the aqueous conversion of [VO(OH)3] (tetrahedral, singlet) to [VO(OH)3(H2O)] (trigonal bipyramidal, singlet) (balanced by liquid water) was studied in LC-ωPBE-D3(BJ)/SMD//B3LYP-D4 with no outer waters (remark: not checked against measurements), where its ΔG⦵ at 25 °C equals 21.4 kJ/mol.
Within r2SCAN-D4/SMD//B3LYP-D4 with no outer waters, the aqueous conversion of [MoO2(O2)(H2O)2] (roughly trigonal prismatic, singlet, ligand bound by 2 O) to [MoO(O2)(OH)2(H2O)2] (pentagonal bipyramidal, singlet, ligand bound by 2 O) (balanced by liquid water; ligand, in any protonation state: peroxide) (remark: not checked against measurements) is found to have a ΔG⦵ at 25 °C of 9.9 kJ/mol.
the aqueous conversion of [Mn(HO2)2(H2O2)(OH)(H2O)2] (octahedral, quintet, ligand bound by 2 O and 1 OH, protonated at O ×3 and coordinated O) to [Mn(HO2)3(H2O)2] (square pyramidal, quintet, ligand bound by 3 O, protonated at O ×3) (balanced by liquid water; ligand, in any protonation state: peroxide) was studied in ωB97M-V/SMD//B3LYP-D4 with no outer waters (remark: not checked against measurements), where its ΔG⦵ at 25 °C equals -4.5 kJ/mol.
the aqueous conversion of [Ni(NH2O)(H2O)5]⁺ (octahedral, triplet, ligand bound by 1 amine N) to [Ni(NH2O)(H2O)4]⁺ (octahedral, triplet, ligand bound by 1 O on N and 1 amine N) (balanced by liquid water; ligand, in any protonation state: hydroxylamine) was studied in LC-ωPBE-D3(BJ)/SMD//B3LYP-D4 with no outer waters (remark: not checked against measurements), where its ΔG⦵ at 25 °C equals -2.9 kJ/mol.
Within PBE0-D3(BJ)/SMD//B3LYP-D4 with no outer waters, the aqueous conversion of [Hg(NH3)(H2O)5]²⁺ (distorted octahedral, singlet) to [Hg(NH3)(H2O)]²⁺ (linear, singlet) (balanced by liquid water) (remark: not checked against measurements) is found to have a ΔG⦵ at 25 °C of 4.0 kJ/mol.
Within LC-ωPBE-D3(BJ)/SMD//B3LYP-D4 with no outer waters, the aqueous conversion of [Ce(C2O4)(OH)(H2O)4] (distorted capped trigonal prismatic, doublet, ligand bound by 2 carboxyl O) to [Ce(C2O4)(OH)(H2O)3] (octahedral, doublet, ligand bound by 2 carboxyl O) (balanced by liquid water; ligand, in any protonation state: oxalate) (remark: not checked against measurements; a structure keeps a stray imaginary mode) is found to have a ΔG⦵ at 25 °C of 6.5 kJ/mol.
the aqueous conversion of [Cu(C2H3O2)(H2O)5]⁺ (octahedral, doublet, ligand bound by 1 carboxyl O) to [Cu(C2H3O2)(H2O)3]⁺ (square pyramidal, doublet, ligand bound by 2 carboxyl O) (balanced by liquid water; ligand, in any protonation state: acetate) was studied in r2SCAN-D4/SMD//B3LYP-D4 with no outer waters (remark: not checked against measurements), where its ΔG⦵ at 25 °C equals 4.8 kJ/mol.
the aqueous conversion of [Sc(H2PO4)(H2O)5]²⁺ (octahedral, singlet, ligand bound by 1 phosphoryl O, protonated at phosphoryl O ×2) to [Sc(H2PO4)(H2O)6]²⁺ (capped trigonal prismatic, singlet, ligand bound by 1 phosphoryl O, protonated at phosphoryl O ×2) (balanced by liquid water; ligand, in any protonation state: phosphate) was studied in ωB97M-V/SMD//B3LYP-D4 with 12 explicit outer waters and a learned potential's vibrations (remark: not checked against measurements; unsure by about 10 kJ/mol), where its ΔG⦵ at 25 °C equals 21.0 kJ/mol.
Within r2SCAN-D4/SMD//B3LYP-D4 with no outer waters, the aqueous conversion of [RuF(OH)3(H2O)2] (octahedral, triplet) to [RuF(OH)3(H2O)2] (octahedral, singlet) (remark: not checked against measurements) is found to have a ΔG⦵ at 25 °C of 44.2 kJ/mol.
Within ωB97M-V/SMD//B3LYP-D4 with 12 explicit outer waters and a learned potential's vibrations, the aqueous conversion of [Al(C3H6NO3)(H2O)4]²⁺ (octahedral, singlet, ligand bound by 1 amine N and 1 carboxyl O, protonated at alcohol O) to [Al(C3H7NO3)(OH)(H2O)4]²⁺ (octahedral, singlet, ligand bound by 1 carboxyl O, protonated at alcohol O and amine N) (balanced by liquid water; ligand, in any protonation state: L-serinate) (remark: not checked against measurements; unsure by about 10 kJ/mol) is found to have a ΔG⦵ at 25 °C of 5.0 kJ/mol.
the aqueous conversion of [Zn(C2H7NO)2(H2O)2]²⁺ (octahedral, singlet, ligand bound by 2 alcohol OH and 2 amine N, protonated at coordinated alcohol O ×2) to [Zn(C2H7NO)2(H2O)3]²⁺ (octahedral, singlet, ligand bound by 1 alcohol OH and 2 amine N, protonated at alcohol O and coordinated alcohol O) (balanced by liquid water; ligand, in any protonation state: ethanolamine) was studied in r2SCAN-D4/SMD//B3LYP-D4 with no outer waters (remark: not checked against measurements), where its ΔG⦵ at 25 °C equals 13.7 kJ/mol.
Within PBE0-D3(BJ)/SMD//B3LYP-D4 with no outer waters, the aqueous conversion of [Y(C6H4O2)(H2O)7]⁺ (capped square antiprismatic, singlet, ligand bound by 2 phenolic O) to [Y(C6H4O2)(H2O)5]⁺ (pentagonal bipyramidal, singlet, ligand bound by 2 phenolic O) (balanced by liquid water; ligand, in any protonation state: catecholate) (remark: not checked against measurements) is found to have a ΔG⦵ at 25 °C of -21.1 kJ/mol.